First-principles data

low-density a-InGaZnO4 (ρ = 5.24 g/cm³), In atom (neighbours O at 2.08, 2.08, 2.15, 2.21 and 2.31 Å; nearest metal In at 3.00 Å), defect-free, quenched sample 6
functional: LAK ΔSCF on r2SCAN geometries
remark: not checked against measurements; a learned potential made the glass
In 3d XPS binding energy shift vs. the mean over In atoms in the defect-free film: 0.11 eV